| compound | space group | system | functional | remark | result |
|---|---|---|---|---|---|
| (101)-oriented tetragonal CuInSn surface | No. 131 | 3.6 Å film | vdW-DF-cx | - | density of states within about 0.2 eV of the Fermi level 0.493 states/eV per atom |
| (110)-oriented monoclinic Hf₄NiGe₄ surface | No. 12 | 13.8 Å film | PET-OMat-S (machine-learned potential) | - | surface energy 1.9 J/m2 |
| rhombohedral Co₂NiAl₅ | No. 166 | - | r²SCAN | - | lattice constant a 2.716 Å; lattice constant c 51.59 Å |
| tetragonal Na₂BeGeSe₄ | No. 82 | Al_Ge, 1 in 4 | SCAN+rVV10 | doubtful: it includes the strain energy of another functional's geometry | substitution energy -0.6 eV |
| MgSbSe3 | R-3 | - | CAM-B3LYP | - | median energy of the optical transitions 8.147 eV |
| orthorhombic PdSnS | No. 29 | - | HISS | - | calculated smallest direct gap 0.596 eV |
| (001)-oriented tetragonal TiPd₄ surface | No. 87 | 3.8 Å film | HSE | - | density of states within about 0.2 eV of the Fermi level 0.613 states/eV per atom |
| (11-20)-oriented hexagonal CaZnPb surface | No. 186 | 11.8 Å film | PET-OMAD-S (machine-learned potential) | - | surface energy 0.8 J/m2 |